{"formula": "GeSi5", "sg": "P3m1", "xc": "LAK", "remark": "doubtful: it includes the strain energy of another functional's geometry", "formation enthalpy [eV/atom]": 0.0}